Co(0001), with a full layer of H in fcc hollows versus amorphous SiO2 with 4.1 OH per nm², initial uptake of HfCl4 after the inhibitor (dimethylamino)trimethylsilane (100 Pa; a layer with a one-molecule gap in each cell wherever it stays), precursor partial pressure 10 Pa by transition-state theory on r2SCAN+rVV10 (no better than guessing on published processes) (remark: this method missed its lab check on sticking probabilities; first steps on ideal surfaces, not a film's selectivity; one patch of a glass that a learned potential made; the limits are for a further step that takes 1 s or no time; the slab has a lower form; this approach missed its lab check on selectivity; uptake on H-covered Co may be too high; uptake on SiO2 may be too high) → lower limit of log10 of the uptake rate on H-covered Co over that on SiO2 (150 °C) -17.8, lower limit of log10 of the uptake rate on H-covered Co over that on SiO2 (250 °C) -16.9, upper limit of log10 of the uptake rate on H-covered Co over that on SiO2 (150 °C) -6.7, upper limit of log10 of the uptake rate on H-covered Co over that on SiO2 (250 °C) -5.6